Crystal & Case & Theory & Remark & O K-edge absorption cross section at the 1st of 2 peaks [Mb] & O K-edge XANES peak height (absolute cross section, 2nd of 2 peaks) [Mb] \\
\hline
low-density a-InGaZnO$_4$ (ρ = 5.53 g/cm³) & O atom (neighbours Ga at 1.91 Å (which has 4 O), Zn at 1.98 Å (4 O), Zn at 2.12 Å (4 O), Zn at 2.13 Å (5 O); 2.46 Å from the defect) at an O vacancy (charge +2; the missing O was bonded to 1 In, 1 Ga and 2 Zn; nearest metals Zn at 1.5 Å, Ga at 2.3 Å, In at 2.4 Å, Ga at 3.2 Å and Zn at 3.3 Å), broadening width 1 eV, energies corrected to reproduce the experimental peak in ZnO & r²SCAN with half a core hole & not checked against measurements; a learned potential made the glass & 1.30 & 0.86 \\